| formula | space group | system | theory | remark | A_iso(²⁹Si) [MHz] | b(²⁹Si) (A∥ = a + 2b) [MHz] |
|---|---|---|---|---|---|---|
| diamond cubic Si | Fd-3m | Mn_i-B_Si pair, charge 0, spin 2, about Cs symmetry, nucleus: Si with 4 Si at 2.35 to 2.46 Å and 1 Mn at 2.46 Å, 2.46 Å from the atom with the most spin, mean of 2 alike | PBEsol on HSE06 geometries | the isotropic part lacks core polarization | 3.18 | 1.60 |
| 4H-SiC | P63mc | F_i-C_i pair, 4H polytype, charge -2, spin 1/2, about Cs symmetry, nucleus: Si with 5 C at 1.86 to 1.95 Å, 1.87 Å from the atom with the most spin | PBEsol on HSE06 geometries | the isotropic part lacks core polarization | 12.8 | -0.10 |